At the isotropic Eliashberg theory in PBEsol level, Zr2H (Pn-3m) shows a superconducting temperature by isotropic Eliashberg theory of 3.7 K.
At the isotropic Eliashberg theory in PBEsol level, In2IrLi (Fm-3m) shows a superconducting temperature by isotropic Eliashberg theory of 0.1 K.
According to isotropic Eliashberg theory in PBEsol, AgTi2 (I4/mmm) has a superconducting temperature by isotropic Eliashberg theory of 0.0 K.
At the isotropic Eliashberg theory in PBEsol level, AgAu3Bi2 (R-3m) shows a superconducting temperature by isotropic Eliashberg theory of 0.4 K.
According to isotropic Eliashberg theory in PBEsol, Ir3Mg2Ge (P63/mmc) has a superconducting temperature by isotropic Eliashberg theory of 10.0 K.
According to isotropic Eliashberg theory in PBEsol, TiSc2N3 (P-3m1) has a superconducting temperature by isotropic Eliashberg theory of 0.2 K.
According to isotropic Eliashberg theory in PBEsol, PtLaSi (I41md) has a superconducting temperature by isotropic Eliashberg theory of 5.6 K. In experiments on it, the superconducting temperature is 3.48 K (tI12).
According to isotropic Eliashberg theory in r²SCAN, Nb2Ti (C2/m) has a superconducting temperature by isotropic Eliashberg theory of 13.1 K. When Nb2Ti (Im-3m) is measured, the superconducting temperature is 9.3 K.
At the isotropic Eliashberg theory in PBEsol level, La2TeI2 (R-3m) shows a superconducting temperature by isotropic Eliashberg theory of 0.1 K.
According to isotropic Eliashberg theory in PBEsol, Zr2CN (R-3m) has a superconducting temperature by isotropic Eliashberg theory of 1.6 K.
According to isotropic Eliashberg theory in r²SCAN, Cs2AgHgBr6 (I4/mmm) has a superconducting temperature by isotropic Eliashberg theory of 0.7 K.
At the isotropic Eliashberg theory in PBEsol level, IrCd4 (Im-3m) shows a superconducting temperature by isotropic Eliashberg theory of 0.7 K.
At the isotropic Eliashberg theory in PBEsol level, Sr2Ba (P-3m1) shows a superconducting temperature by isotropic Eliashberg theory of 0.0 K.
At the isotropic Eliashberg theory in r²SCAN level, B1 TaC shows a superconducting temperature by isotropic Eliashberg theory of 11.4 K. When it is measured, the superconducting temperature is 9.7 K.
At the isotropic Eliashberg theory in PBEsol level, Cu2Ca (Imma) shows a superconducting temperature by isotropic Eliashberg theory of 0.0 K.
At the isotropic Eliashberg theory in PBEsol level, BeThLaSi3 (Pmm2) shows a superconducting temperature by isotropic Eliashberg theory of 0.0 K.
According to isotropic Eliashberg theory in PBEsol, Tc3Re (Pm-3m) has a superconducting temperature by isotropic Eliashberg theory of 14.6 K.
According to isotropic Eliashberg theory in PBEsol, ScBeSi (P4/nmm) has a superconducting temperature by isotropic Eliashberg theory of 0.5 K.
At the isotropic Eliashberg theory in PBEsol level, B2 PdLu shows a superconducting temperature by isotropic Eliashberg theory of 0.0 K.
According to isotropic Eliashberg theory in PBEsol, AgCuSe2 (P-4m2) has a superconducting temperature by isotropic Eliashberg theory of 1.2 K.
At the isotropic Eliashberg theory in PBEsol level, Mo2H3 (P-3m1) shows a superconducting temperature by isotropic Eliashberg theory of 0.5 K.
At the isotropic Eliashberg theory in PBEsol level, GaIn3Ba2 (Cm) shows a superconducting temperature by isotropic Eliashberg theory of 0.0 K.
According to isotropic Eliashberg theory in PBEsol, ThSbTe (P4/nmm) has a superconducting temperature by isotropic Eliashberg theory of 0.0 K.
At the isotropic Eliashberg theory in PBEsol level, Hg3Li (Pm-3m) shows a superconducting temperature by isotropic Eliashberg theory of 2.6 K. Measurements on Hg3Li (DO_19, P63/mmc) find a superconducting temperature of 1.7 K.
At the isotropic Eliashberg theory in PBEsol level, BaLa3Bi4 (Pm-3m) shows a superconducting temperature by isotropic Eliashberg theory of 0.0 K.
According to isotropic Eliashberg theory in PBEsol, MoTi (Imma) has a superconducting temperature by isotropic Eliashberg theory of 5.8 K. As measured, Ti0.5Mo0.5 (alloy, β, Im-3m) has a superconducting temperature of 1.8 K (polycrystal, quenched from 1100 °C, magnetic).
According to isotropic Eliashberg theory in PBEsol, CuLiH3 (Pm-3m) has a superconducting temperature by isotropic Eliashberg theory of 20.3 K.
At the isotropic Eliashberg theory in PBEsol level, Ti3C2As (P63/mmc) shows a superconducting temperature by isotropic Eliashberg theory of 6.4 K.
At the isotropic Eliashberg theory in r²SCAN level, In3Mg6ScB8 (P-6m2) shows a superconducting temperature by isotropic Eliashberg theory of 1.4 K.
According to isotropic Eliashberg theory in PBEsol, Be3K2As3 (P-62m) has a superconducting temperature by isotropic Eliashberg theory of 3.2 K.
At the isotropic Eliashberg theory in PBEsol level, InHgNb3Ti3 (Pmm2) shows a superconducting temperature by isotropic Eliashberg theory of 1.7 K.
At the isotropic Eliashberg theory in PBEsol level, InSc3O (Pm-3m) shows a superconducting temperature by isotropic Eliashberg theory of 0.0 K.